Simulation summary

We ran r2SCAN on HSE06 geometries on a H interstitial defect in sapphire (Al₂O₃) (0 charge state, S = 1/2, symmetry close to S₆) (remark: this charge is never the stable one) and found that its net spin on all the Al atoms is 0.01 electrons, its net spin on all the H atoms is 0.66 electrons and its net spin on all the O atoms is 0.33 electrons.
When As incorporated on the N sublattice in wurtzite AlN (charge state +2, S = 1, approximately Cs symmetry) is calculated with r2SCAN on HSE06 geometries, the net spin on all the Al atoms is 0.24 electrons, the net spin on all the As atoms is 0.91 electrons and the net spin on all the N atoms is 0.84 electrons.